Computed values

| crystal | space group | method | specific heat at constant volume at 298 K [kJ/(kg K)] |
|---|---|---|---|
| ZnIn2SnO6 | R3 | r2SCAN | 0.385 |